Simulation summary

* Sc3Nb (I4/mmm, No. 139): DFT-r2SCAN permittivity at 633 nm (ε1) -5.7, permittivity at 633 nm (ε2) 17
* Hf2TaB6 (P6/mmm, No. 191): DFT-r2SCAN permittivity at 633 nm (ε1) -1.3, permittivity at 633 nm (ε2) 13
* Sr3Zn2Bi4 (C2/m): r2SCAN+rVV10 permittivity at 633 nm (ε1) 19, permittivity at 633 nm (ε2) 11
* YPtAl (Pnma, No. 62): DFT-r2SCAN permittivity at 633 nm (ε1) -2.5, permittivity at 633 nm (ε2) 14
* TiTa5W6 (Immm, No. 71): DFT-r2SCAN permittivity at 633 nm (ε1) -2.1, permittivity at 633 nm (ε2) 14
* ScZrAuIn (P4mm, No. 99): DFT-r2SCAN permittivity at 633 nm (ε1) 0.00, permittivity at 633 nm (ε2) 14
* Mg8Pd2Bi (C2/m, No. 12): DFT-r2SCAN permittivity at 633 nm (ε1) -16, permittivity at 633 nm (ε2) 21
* Ti5TaN6 (C2/m, No. 12): DFT-r2SCAN permittivity at 633 nm (ε1) -13, permittivity at 633 nm (ε2) 2.8